First-principles data

At the DFT-r2SCAN level, the O_N defect in Zr3GeN in Cmcm (1 in 6) shows an a of 3.511 Å, a length of lattice vector b of 11.15 Å, a lattice constant c of 8.619 Å, a mean dopant–neighbour distance over the 6 closest atoms of 2.326 Å and a change in cell volume per atom of -0.118 %.